Calculated properties

Crystal	Space group	System	Functional	Calculated Eg (direct) [eV]
PtS₆SnZr	P3m1, no. 156	+1% equibiaxial strain in (0001), other strain components zero	ωB97X	6.480